DFT results

| Crystal | Symmetry | System | expt. | Functional | Remark | Result |
|---|---|---|---|---|---|---|
| PaCo4Te (protactinium cobalt telluride) | #160 | - | - | r2SCAN meta-GGA | - | average volume per atom 15 Å^3/atom |
| LiNdCl4 | I41/a | - | - | HSE06 hybrid DFT | 4f levels left out | theoretical smallest direct gap 6.00 eV |
| Cs6Li5AlAs2Te2Se2 | #49 | (010) facet | - | r²SCAN+rVV10 | - | semilocal ionization energy 1.73 eV; electron affinity E_ea calculated with a semilocal XC functional -0.16 eV |
| Pt2TiS6 (platinum titanium sulfide) | #164 | - | - | r²SCAN+rVV10 | - | density ρ 6.07 g/cm³; E_compound − E_competing phases 7 meV per atom; E_coh 4.73 eV/atom |
| Fe3PdAl4 intermetallic | #123 | - | - | r2SCAN meta-GGA | - | B_0 142 GPa |
| rocksalt TiC | - | (100) facet, slab: large | - | r2SCAN meta-GGA | - | ΔE_ads(OH) at the r²SCAN level 0.38 eV |
| Ta2S (tantalum sulfide) | #129 | (001) facet | - | r²SCAN+rVV10 | - | surface energy σ 0.4 J m-2 |
| calcite-type LuBO3 | - | - | LuBO3 (phase not stated): density = 6.9 g/cm³ | r2SCAN meta-GGA | - | density ρ 6.89 g/cm³; E_coh 7.13 eV/atom |
| NaPtAsS2 | #4 | - | - | r²SCAN+rVV10 | - | magnetic moment per atom 0.0 Bohr magnetons per atom |
| Ca2NiCuAs2 (calcium nickel copper arsenide) | #187 | (10-12) facet, no spin | - | r²SCAN+rVV10 | - | surface energy σ 1.1 J m-2 |
| Ca4MgSe5 (calcium magnesium selenide) | #87 | - | - | HSE06 with spin-orbit coupling | - | E_g,dir − E_g (HSE06+SOC) 0.53 eV; HSE06 band gap reduction due to spin-orbit coupling 0.14 eV |
| Co21Cu6Al25Ge2 (cobalt copper aluminum germanide) | #47 | neutral cobalt-site vacancy (VCo), Co-rich | - | r2SCAN meta-GGA | - | formation energy 1.0 eV |
| Ni10In6PbGe10 | Amm2 | - | - | DFT (PBEsol) | - | magnetic moment per atom 0.0 Bohr magnetons per atom |
| Ag2ZnSnS4 | Pm | (110) surface | - | r²SCAN+rVV10 | - | surface energy σ 0.6 J m-2 |
| Lu2CrO6 (lutetium chromium oxide) | #15 | - | - | r2SCAN meta-GGA | - | magnetic moment per atom 0.0 Bohr magnetons per atom |
| Ti2SnO6 | P-31m | interstitial F | - | r²SCAN, against HSE06's band edges | - | donor level below the CBM 1.42 eV; distance of the deepest charge transition level from the closer band edge 1.42 eV; acceptor ionization energy ΔE_A from the valence band edge 2.05 eV |
| CoGeAs2 | Cmce | - | - | r2SCAN meta-GGA | - | density ρ 7.39 g/cm³; E_compound − E_competing phases 321 meV per atom; E_coh 3.46 eV/atom; density of states at the Fermi level 0.44 per eV per atom |
| CaAl4O7 | Cmcm | - | - | r2SCAN meta-GGA | - | electronic part of the relative permittivity at the r²SCAN level 3.19 |
| Ba4FeMo3O16 (barium iron molybdenum oxide) | #81 | element: O | - | r²SCAN+U | - | surface V_O formation energy 0.55 eV |
| Ag5Nb4O12 (silver niobium oxide) | #12 | - | - | r2SCAN meta-GGA | - | heat of formation -1.9 eV/atom |
| Ag3Pb2Ge3P6 | #217 | (211) facet | - | r2SCAN meta-GGA | may be polar | surface energy σ 0.8 J m-2 |
| LiPr4AgO8 (lithium praseodymium silver oxide) | #65 | - | - | r2SCAN meta-GGA | 4f levels left out | theoretical E_gap 1.1 eV |
| Ba2Y8Fe13 intermetallic | #164 | - | - | r2SCAN meta-GGA | - | heat of formation 0.1 eV/atom |
| Mg7Zn10As2Te14 | Fmm2 | - | - | r2SCAN meta-GGA | - | heat of formation -0.7 eV/atom |